isolated neutral Sc–Lu diatomic system, most stable electronic state found, plus sign indicates excess positive charge on the Lu side | scalar-relativistic r2SCAN | dipole moment with the atoms 1.3 Å apart -0.53 D | dipole moment with the atoms 1.4 Å apart -0.59 D | dipole moment with the atoms 1.5 Å apart -0.61 D | dipole moment with the atoms 1.6 Å apart -0.66 D | dipole moment with the atoms 1.8 Å apart -2.80 D | dipole moment with the atoms 2 Å apart -2.78 D